compound	space group	case	functional	result
hexagonal C2 Ga1 Ta4 Zn1	P-6m2	(11-20)-oriented surface, 7.7 Å thick layer	r2SCAN	mean distance to the nearest neighbour 2.248 Å; distance between the film's outermost nuclei 6.175 Å; shortest distance between two atoms 2.060 Å
hexagonal Mg1 Rh2	P63/mmc	(10-10)-oriented surface, 13.2 Å thick layer	r2SCAN	mean distance to the nearest neighbour 2.631 Å; distance between the film's outermost nuclei 11.89 Å; shortest distance between two atoms 2.430 Å
tetragonal Fe5 Nb1 V4	P4/mmm	(110)-oriented surface, 7.9 Å thick layer	PBEsol	mean distance to the nearest neighbour 2.348 Å; distance between the film's outermost nuclei 6.163 Å; shortest distance between two atoms 2.210 Å
orthorhombic As1 Cs2 Tl1	Amm2	(010)-oriented surface, 5.6 Å thick layer	HSE06	mean distance to the nearest neighbour 3.151 Å; distance between the film's outermost nuclei 4.969 Å; shortest distance between two atoms 2.792 Å
trigonal Pt1 Rh2	P-3m1	(0001)-oriented surface, 19.9 Å thick layer	r2SCAN	mean distance to the nearest neighbour 2.688 Å; distance between the film's outermost nuclei 17.72 Å; shortest distance between two atoms 2.654 Å
Rh2InSn	-	(100) film, about 9 Å thick ({110} on the underlying cubic axes), with Ga for the outermost In	PBEsol	mean distance to the nearest neighbour 2.699 Å; height between the outermost atoms 6.686 Å; distance from a replaced site to the nearest atom of the rest of the film 2.736 Å
Y2IrNi	P21/m	(010) surface, 4.1 Å film	r2SCAN	mean distance to the nearest neighbour 2.532 Å; distance between the film's outermost nuclei 2.021 Å; shortest distance between two atoms 2.413 Å
Ba2PtAl	R3m	(11-20) surface, 8.9 Å film	r2SCAN	mean distance to the nearest neighbour 2.821 Å; distance between the film's outermost nuclei 6.988 Å; shortest distance between two atoms 2.441 Å
hcp tin	P63/mmc	(11-20)-oriented surface, 10.1 Å thick layer	r2SCAN	mean distance to the nearest neighbour 3.125 Å; distance between the film's outermost nuclei 7.767 Å; shortest distance between two atoms 3.075 Å
hexagonal Co1 Cu1 P2 Sr2	P-6m2	(11-20)-oriented surface, 3.9 Å thick layer	r2SCAN	mean distance to the nearest neighbour 2.434 Å; distance between the film's outermost nuclei 2.098 Å; shortest distance between two atoms 2.145 Å
tetragonal InTe (indium monotelluride)	I4/mcm	(101)-oriented surface, 8.1 Å thick layer	PBEsol	mean distance to the nearest neighbour 2.872 Å; distance between the film's outermost nuclei 6.234 Å; shortest distance between two atoms 2.659 Å
body-centered cubic vanadium	-	(001)-oriented surface, 5.9 Å thick layer	PBEsol	mean distance to the nearest neighbour 2.488 Å; distance between the film's outermost nuclei 4.178 Å; shortest distance between two atoms 2.488 Å
hexagonal Au1 Ba1 Mg1	P-62m	(10-10)-oriented surface, 14.0 Å thick layer	r2SCAN	mean distance to the nearest neighbour 3.035 Å; distance between the film's outermost nuclei 13.35 Å; shortest distance between two atoms 2.801 Å
Zr8Au	I4/mmm	(100) surface, 14.3 Å film	r2SCAN	mean distance to the nearest neighbour 3.020 Å; distance between the film's outermost nuclei 12.60 Å; shortest distance between two atoms 2.723 Å
Fe3As	P63/mmc	(0001) surface, 10.5 Å film	r2SCAN	mean distance to the nearest neighbour 2.534 Å; distance between the film's outermost nuclei 8.891 Å; shortest distance between two atoms 2.472 Å
cubic Ir2 Zn1 Zr1	Fm-3m	(110)-oriented surface, 6.6 Å thick layer	r2SCAN	mean distance to the nearest neighbour 2.650 Å; distance between the film's outermost nuclei 4.910 Å; shortest distance between two atoms 2.579 Å